Calculated properties

DFT (LDA) gives the (10-11) surface of WAlSi (P3212) a surface energy of 2.48 J m⁻².
DFT (r2SCAN) gives the (10$\bar{1}$1) surface of Be (beryllium) (P6$_3$/mmc) a surface energy of 1.95 J m⁻². Experiment gives Be (hcp, P63/mmc) a mean surface energy of 1 J/m².
DFT (r2SCAN) gives the (01-12) surface of Y3Se2 (R-3m) a surface energy of 0.91 J m⁻².
DFT (r2SCAN) gives the N4 Nb2 Sm1(111) surface (Pnma) a surface energy of 1.39 J m⁻².
r2SCAN+rVV10 gives the (121) surface of TiNi2Cu (Pmmn) (no spin) a surface energy of 2.60 J m⁻².
DFT (r2SCAN) gives the (100) surface of SmSbO$_4$ (samarium orthoantimonate) (P2$_1$/c) a surface energy of 1.13 J m⁻².
DFT (r2SCAN) gives the As1 Be1 Ge1 P1(100) surface (Cc) (remark: may be polar) a surface energy of 1.21 J m⁻².
r2SCAN+rVV10 gives the Cs2 S3 Si1(11$\bar{1}$) surface (C2/m) a surface energy of 0.23 J m⁻².